Crystal & Space group & Case & Theory & Remark & Result \\
\hline
CdHg3ZnTe5 & Cm & neutral Te vacancy (site 2 of 5), 30-atom cell & ωB97X & - & theoretical largest energy gap near the Fermi level 4.622 eV; theoretical energy gap between occupied and unoccupied states 4.622 eV \\
CsRbRuCl$_4$Br$_2$ & No. 119 & - & MACE-MPA-0 (machine-learned potential) & - & incompressibility 8 GPa \\
LaMnTiGe$_2$ & No. 119 & (100) face, 4.1 Å film & DFT (PBEsol) & doubtful & electronic density of states near the Fermi level (within about 0.2 eV) 0.918 states/eV per atom; spin polarization ratio near the Fermi energy -27.19 %; highest spin magnetic moment among all atomic sites 2.233 μ_B \\
Mg$_5$GaSn & No. 123 & indium substituting for gallium, 1 in 8 & hybrid DFT (HSE06) & doubtful & electronic density of states near the Fermi level (within about 0.4 eV) 0.237 states/eV per atom \\